CuGa3P2Se2 in P-4m2, tetragonal by DFT-HSE06 → volume 21.2 Å³/atom
Sc2Se2S in C2/m by DFT-r2SCAN → shear modulus 38 GPa, Young's modulus 94 GPa
La2Pt3Ge in R-3m, (0001) surface by DFT-r2SCAN → work function 2.31 eV
SSc2Si in I41/amd, tetragonal, temperature: 300, grain: 20 by Boltzmann equation in r²SCAN+rVV10 (remark: without scattering by electrons; metallic, and in good metals electrons carry most of the heat; the lattice part leaves out scattering by electrons, so may be too high) → mean lattice thermal conductivity at 300 K by the Boltzmann equation in r2SCAN 29.97 W/(m K), lattice thermal conductivity in its worst direction at 300 K by the Boltzmann equation in r2SCAN 22.91 W/(m K), ratio of the best direction's lattice thermal conductivity to the worst's at 300 K by the Boltzmann equation in r2SCAN 1.46, mean lattice thermal conductivity in r2SCAN with dispersion forces at 300 K in grains of 20 nm 9.65 W/(m K)
(210)-oriented AgAl2Sc surface in P4/mmm, tetragonal by DFT-r2SCAN → work function 3.85 eV
CNb2Si in P63/mmc, hexagonal, spin-orbit: if heavy by phonons alone in r²SCAN, at 300 K → phonon-limited resistivity at 300 K in r2SCAN, with any correction for spin-orbit coupling 18.67 μΩ cm, mean free path of electrons at 300 K in r2SCAN, with any correction for spin-orbit coupling 9.1 nm
KAgSn3 in I4mm, (116) surface by DFT-r2SCAN → surface energy 0.47 J/m2
Ag2F8Sn in C2/m, monoclinic by r²SCAN+rVV10 → net moment 0.00 μB/atom
CoPd3Bi8 in P2/m by r²SCAN+rVV10 → energy of formation -0.11 eV/atom
Al4O11Y4 in P1, triclinic by DD-r²SCANH with spin-orbit coupling → calculated band gap 3.48 eV
indium metaphosphate in P-1, triclinic by DFT-HSE06 → calculated least direct gap 6.80 eV, density 2.88 g/cm³, energy above competing phases -84 meV/atom; vs expt.: InP3O9 (monoclinic, Cc): density = 3.41 g/cm³ (experimental density)
(100)-oriented Bi2OSe2 surface in C2/m, monoclinic by r²SCAN+rVV10 → surface energy 0.25 J/m2